Simulation summary

Crystal; Space group; Case; Method; Result
PtNiBaP3; P21/c; -; PBEsol; "density of states within about 0.4 eV of the Fermi level 0.269 states/eV per atom; energy of mixing from BaPt2P3 and BaNi2P3 in the P21/c structure 26.78 meV/atom"
AuK2Cs3As2(11-20) slab; R-3m; 14.9 Å thin film; PBEsol; calculated smallest direct gap 0.401 eV